Computed values

r2SCAN+SOC predicts that Ir3Zn (space group Pmmm) has a volume of 14.0 Å³/atom.